DFT results

Within HSEsol, substitutional Zr on the Nb site in Mo5Nb3 in Im-3m (1 in every 12 substituted) is found to have an electronic DOS in a window of about ±0.4 eV centered on the Fermi energy of 0.477 states/eV per atom.
molybdenum diarsenide in C2/m was studied in r2SCAN+SOC, where its electronic DOS in a window of about ±0.4 eV centered on the Fermi energy equals 0.363 states/eV per atom.
Substitutional In on the Ge site (site 1 of 3) in AuPt3Ca2Ge4 in C222 (1 in every 12 substituted) was studied in PBEsol, where its electronic DOS in a window of about ±0.4 eV centered on the Fermi energy equals 0.433 states/eV per atom.
Zn substituting for Ag in SrAg2Al3 in P6/mmm (1 in 12) was studied in LDA (remark: doubtful), where its electronic DOS in a window of about ±0.4 eV centered on the Fermi energy equals 0.278 states/eV per atom.
Substitutional Be on the Al site in Al12W in Im-3 (doped with 4.17% beryllium) was studied in r2SCAN, where its electronic DOS in a window of about ±0.4 eV centered on the Fermi energy equals 0.354 states/eV per atom.
Within optPBE-vdW, Hf2PdAu3 in P4mm is found to have an electronic DOS in a window of about ±0.4 eV centered on the Fermi energy of 0.350 states/eV per atom.
A neutral Cr vacancy in CeCr2CSi2 in P4/mmm (24-atom cell) was studied in LDA, where its electronic DOS in a window of about ±0.4 eV centered on the Fermi energy equals 1.126 states/eV per atom.
A substitutional Pb dopant (site 1 of 4) in aluminum in P31m (1 in every 54 substituted) was studied in MVS (remark: doubtful), where its electronic DOS in a window of about ±0.4 eV centered on the Fermi energy equals 0.410 states/eV per atom.
A neutral Rb vacancy in Rb2IrF6 in Fm-3m (36-atom cell) was studied in PBEsol (remark: doubtful: the average over energy may be far from the value at the Fermi level itself, and can even change the other way), where its electronic DOS in a window of about ±0.4 eV centered on the Fermi energy equals 0.529 states/eV per atom and its spin polarisation in the vicinity of the Fermi level equals -80.04 %.
Neutral Ni on the Te site in Ni2CuTeO6 in R3 (40-atom supercell) was studied in r2SCAN (remark: doubtful), where its electronic DOS in a window of about ±0.4 eV centered on the Fermi energy equals 0.352 states/eV per atom, its spin polarisation in the vicinity of the Fermi level equals -69.15 %, its total spin magnetic moment of the cell equals 6 μ_B and its largest atomic spin magnetic moment equals 1.686 μ_B.
Ag2Au3Ba3 in Cmcm was studied in SG4, where its electronic DOS in a window of about ±0.4 eV centered on the Fermi energy equals 0.461 states/eV per atom.
Bi6LaCa in P4/mmm was studied in HSE12, where its electronic DOS in a window of about ±0.4 eV centered on the Fermi energy equals 0.463 states/eV per atom.
Sn substituting for In in Mg5Zn2In in Fmmm (1 in 4) was studied in N12, where its electronic DOS in a window of about ±0.4 eV centered on the Fermi energy equals 0.390 states/eV per atom.
Within HSE06, Cu substituting for Au (12-fold site) in MgAu5Al in P4/mmm (1 in 20) is found to have an electronic DOS in a window of about ±0.4 eV centered on the Fermi energy of 0.254 states/eV per atom.
A neutral vacant Al site (next to 4 Cu and 4 Rh) in Al4CuRh3 in Pmmm (32-atom supercell) was studied in LDA, where its electronic DOS in a window of about ±0.4 eV centered on the Fermi energy equals 0.400 states/eV per atom.
A neutral vacant N site (site 3 of 3) in B6N3P2As in P3m1 (48-atom supercell) was studied in HISS+SOC, where its electronic DOS in a window of about ±0.4 eV centered on the Fermi energy equals 0.065 states/eV per atom.
Within PBEsol, VWO4 in P-42_1m is found to have an electronic DOS in a window of about ±0.4 eV centered on the Fermi energy of 0.417 states/eV per atom.
Substitutional Se on the C site (4-fold site) in Al8C3N4 in R-3m (1 in every 12 substituted) was studied in EV93, where its electronic DOS in a window of about ±0.4 eV centered on the Fermi energy equals 0.051 states/eV per atom.
Nb4MoGe3 in C2/c was studied in HSE06, where its electronic DOS in a window of about ±0.4 eV centered on the Fermi energy equals 0.460 states/eV per atom.
Ti5Ge3 in P6_3/mcm was studied in PBEsol, where its electronic DOS in a window of about ±0.4 eV centered on the Fermi energy equals 0.738 states/eV per atom.
Within PBEsol, Fe2UP2 in I4/mmm is found to have an electronic DOS in a window of about ±0.4 eV centered on the Fermi energy of 1.480 states/eV per atom, a spin polarisation in the vicinity of the Fermi level of 9.33 % and a largest atomic spin magnetic moment of 0.257 μ_B.
Within HSE06, a neutral Si vacancy (site 3 of 4) in Sn4Si4CGe7 in Pm (32-atom cell) is found to have an electronic DOS in a window of about ±0.4 eV centered on the Fermi energy of 0.174 states/eV per atom.
Within HSE06, substitutional Pd on the Ir site in D019 Ir3Mo (1 in every 18 substituted) is found to have an electronic DOS in a window of about ±0.4 eV centered on the Fermi energy of 0.492 states/eV per atom.
Re2Mo2S5Te3 in Pm was studied in HSE12s, where its electronic DOS in a window of about ±0.4 eV centered on the Fermi energy equals 0.330 states/eV per atom.